1. ethylenediamine-assisted hydrolysis of the Si–O bond in Si(OSiH3)F2-OSiH3 (SiO2 cluster model) in aqueous solution, microsolvated by 3 extra waters, 1 mol/L etchant, associative route: ωB97M-V/SMD//B3LYP-D4 (remark: this method missed its lab check) electronic energy of the pre-reaction complex with respect to the separated reactants -36.8 kJ/mol, electronic energy of the Si–O bond-forming first transition state with respect to the separated reactants -29.8 kJ/mol, relative electronic energy of the first intermediate (adduct, separated reactants = 0) -47.9 kJ/mol, second-step (2 H transfers) transition-state electronic energy relative to the reactants at infinite separation -35.0 kJ/mol, electronic energy of the second intermediate (adduct) relative to the isolated reactants -112.2 kJ/mol, ΔE_el of the H-transfer transition state TS3 vs. separated reactants -88.8 kJ/mol
2. the aqueous cleavage of the Si-N bond of Si(OSiH3)2(OH)-NHSiH3 (a cluster model of silicon oxynitride) by water (helped by H3PO4), 3 further explicit waters, etchant at 1 mol/L, associative path: ωB97M-V/SMD//B3LYP-D4 (remark: this method missed its lab check) electronic energy of the pre-reaction complex with respect to the separated reactants -29.2 kJ/mol, electronic energy of the Si–O bond-forming first transition state with respect to the separated reactants -21.3 kJ/mol, relative electronic energy of the first intermediate (adduct, separated reactants = 0) -42.6 kJ/mol, electronic energy ΔE of the second TS (transfer of H) measured from the separated reactants -33.9 kJ/mol, electronic energy of the second intermediate (adduct) relative to the isolated reactants -54.8 kJ/mol, electronic energy of TS3 (Si-N bond cleavage) relative to the separated reactants -43.9 kJ/mol
3. the aqueous cleavage of the Si-O bond of Si(CH3)(OH)2-OSiH3 (a cluster model of a low-k organosilicate) by HF with acetic acid, 3 further explicit waters, etchant at 1 mol/L, its parts already together, associative path: ωB97M-V/SMD//B3LYP-D4 (remark: this method missed its lab check) electronic energy of the pre-reaction complex with respect to the separated reactants -39.4 kJ/mol, electronic energy of the Si–F bond-forming first transition state with respect to the separated reactants -10.4 kJ/mol, relative electronic energy of the first intermediate (adduct, separated reactants = 0) -21.9 kJ/mol, electronic energy ΔE of the second TS (transfer of H) measured from the separated reactants -18.4 kJ/mol, electronic energy of the second intermediate (adduct) relative to the isolated reactants -47.1 kJ/mol, electronic energy of the third transition state relative to the separated reactants (Si-O breaks and 2 H transfers) 0.6 kJ/mol
4. aqueous-phase Si–F bond scission by water, assisted by H3PO4, in a Si(OSiH3)3–F cluster representing fluorinated SiO2, microsolvated by 3 extra waters, 1 mol/L etchant, associative route: ωB97M-V/SMD//B3LYP-D4 (remark: this method missed its lab check) electronic energy of the pre-reaction complex with respect to the separated reactants -34.7 kJ/mol, electronic energy of the Si–O bond-forming first transition state with respect to the separated reactants -13.2 kJ/mol, relative electronic energy of the first intermediate (adduct, separated reactants = 0) -23.3 kJ/mol, electronic energy ΔE of the second TS (transfer of H) measured from the separated reactants -5.3 kJ/mol, electronic energy of transition state 3, where the silicon–fluorine bond breaks and hydrogen is transferred, relative to infinitely separated reactants 3.2 kJ/mol, electronic energy of the post-reaction complex with respect to the separated reactants -23.0 kJ/mol